With r2SCAN+U+rVV10, we obtain for Y3VO6 (R-3) a bulk modulus of 161 GPa.
With DFT-r2SCAN, we obtain for Sc2V3O8 (C2) a bulk modulus of 128 GPa.
Calculations on HgZn2Te3 (Imm2) with r2SCAN+rVV10 yield a bulk modulus of 49 GPa.
With r2SCAN+rVV10, we obtain for Sc4In2O9 (P-1) a bulk modulus of 188 GPa.
With r2SCAN+rVV10, we obtain for Zr2P3S (P4mm) a bulk modulus of 137 GPa.
With DFT-r2SCAN, we obtain for Sc4Bi3Se (R-3m) a bulk modulus of 68 GPa.
Calculations on MgZr4N5 (I4/m) with DFT-r2SCAN yield a bulk modulus of 243 GPa.
With DFT-r2SCAN, we obtain for YSn2 (Cmcm) a bulk modulus of 63 GPa.
With DFT-r2SCAN, we obtain for YMoO3 (Pnma) a bulk modulus of 191 GPa.
With DFT-r2SCAN, we obtain for Y2Ni5Zn12 (R-3m) a bulk modulus of 114 GPa.
With DFT-r2SCAN, we obtain for TbRh3Be2 (P6/mmm) a bulk modulus of 166 GPa.
Calculations on Ca6N3I2Cl (P-3m1) with DFT-r2SCAN yield a bulk modulus of 58 GPa.
With DFT-r2SCAN, we obtain for CaNiSi3 (I4mm) a bulk modulus of 105 GPa.
With DFT-r2SCAN, we obtain for LiGdS2 (R-3m) a bulk modulus of 49 GPa.
Calculations on RhBO3 (R-3c) with DFT-r2SCAN yield a bulk modulus of 231 GPa.
Calculations on Hf2(CN2)N2 (P-3m1) with r2SCAN+rVV10 yield a bulk modulus of 183 GPa.